rev-vdW-DF2 predicts that the reaction Ru(hfac)2(CO)2* → Ru(hfac)2(CO)* + CO* on Ru(0001) precovered with 5.0 O per nm² (1.59 nm² cell, hfac: hexafluoroacetylacetonate) has a d(Ru–C) at the transition state for the bond being cleaved of 2.53 Å, an abs(ν_imag) at the TS, rigid slab of 103 1/cm, a q_ads(TS), net Bader charge of -1.29 e and a zero-point energy correction to the forward activation energy of -0.01 eV.
rev-vdW-DF2 gives the reaction Ru(tmm)(CO)3* → Ru(CO)3* + tmm* on Al-terminated RuAl(100) precovered with 16.1 H per nm² (1.61 nm² cell, tmm: trimethylenemethane) (remark: DFT didn't follow the whole path) a d(Ru–C) at the transition state for the bond being cleaved of 2.17 Å, an abs(ν_imag) at the TS, rigid slab of 66 1/cm, a q_ads(TS), net Bader charge of -2.48 e and a zero-point energy correction to the forward activation energy of -0.11 eV.